Within PET-OMat-S (machine-learned potential), WTa5Al2 (No. 115) (remark: without LO-TO splitting) is found to have a highest zone-center phonon frequency of 304 cm-1.
Within DFT-PBEsol, NpFe2Si2 (No. 139) (+4.5% biaxial strain in the (001) plane, other dimensions held) (remark: without LO-TO splitting) is found to have a highest zone-center phonon frequency of 376 cm-1.
Within rVV10, Ru2RhCo4Ni (No. 123) (remark: doubtful; without LO-TO splitting) is found to have a highest zone-center phonon frequency of 249 cm-1.
Within MACE-MPA-0 (machine-learned potential), AlIn2N2P (P3m1) (remark: without LO-TO splitting) is found to have a highest zone-center phonon frequency of 635 cm-1.
Within HSE06+D3(BJ), C26H10F4S4 (No. 14) (at 1.5 GPa) (remark: without LO-TO splitting) is found to have a highest zone-center phonon frequency of 3280 cm-1.
Within SevenNet-0 (machine-learned potential), IrCo12Ga3 (P4/mmm) (remark: without LO-TO splitting) is found to have a highest zone-center phonon frequency of 231 cm-1.
CeFeGa2 (No. 63) was studied in PET-OMat-S (machine-learned potential) (remark: without LO-TO splitting), where its highest zone-center phonon frequency equals 251 cm-1.
Within PET-OMAD-S (machine-learned potential), Sc3RhPd2Ga3 (P-62m) (remark: without LO-TO splitting) is found to have a highest zone-center phonon frequency of 251 cm-1.